Computed values

1. ScAl2GaO6 (R3, #146), sheared by +2.25% between the [1-100] and [0001] axes: SCAN calculated band-gap energy 5.15 eV
2. In4Al2P5As (Pmm2, #25), lattice parameters set to Ga4Al2P5As values: HSE06 calculated band-gap energy 1.81 eV
3. WMoO6 (P2_1/m, #11): rev-vdW-DF2 calculated band-gap energy 1.09 eV
4. SiGe (Cm): HSE06@PBE calculated band-gap energy 1.03 eV; vs lab value: Si0.5Ge0.5 (alloy, amorphous): optical gap = 1.43 eV (film, hydrogenated a-Si,Ge:H, about 50 at.% Ge, magnetron sputtered, Tauc plot)